First-principles data

CdAg₃Cl₈ in C2/m by r²SCAN+rVV10 → layer spacing in the crystal 5.66 Å, shortest contact between layers 3.43 Å
Y2FeC in Immm by r²SCAN+rVV10 → layer spacing in the crystal 6.41 Å, shortest contact between layers 3.97 Å
PtRhCa₆ in Amm2 by r²SCAN+rVV10 → layer spacing in the crystal 6.27 Å, shortest contact between layers 3.93 Å
Pd₂NbSe₃ in P2₁/m by r²SCAN+rVV10 → layer spacing in the crystal 6.20 Å, shortest contact between layers 3.38 Å
SnGaSe₃ in Cmc2₁ by r²SCAN+rVV10 → layer spacing in the crystal 10.29 Å, shortest contact between layers 3.81 Å
Pt₂Ba₆As in C2/m by r²SCAN+rVV10 → layer spacing in the crystal 7.57 Å, shortest contact between layers 4.85 Å
HfSbTe4 in C2/m by r²SCAN+rVV10 → layer spacing in the crystal 6.55 Å, shortest contact between layers 3.72 Å
Pu₃CeBr₈ in C2/m by r²SCAN+rVV10 → layer spacing in the crystal 6.53 Å, shortest contact between layers 3.87 Å
BaSe₂F₁₀ in C2/c by r²SCAN+rVV10 → layer spacing in the crystal 7.65 Å, shortest contact between layers 2.85 Å
Mo₆PdTe₆ in C2 by r²SCAN+rVV10 → layer spacing in the crystal 8.04 Å, shortest contact between layers 3.87 Å
ScTe3 in P21/m by r²SCAN+rVV10 → layer spacing in the crystal 10.64 Å, shortest contact between layers 4.19 Å
GaZn₂Ba₆ in Fmmm by r²SCAN+rVV10 → layer spacing in the crystal 7.52 Å, shortest contact between layers 4.75 Å